| Compound | Space group | Functional | θ_D from the mean sound velocity [K] |
|---|---|---|---|
| La2SnPbO2 | #99 | SevenNet-0 (machine-learned potential) | 169.6 |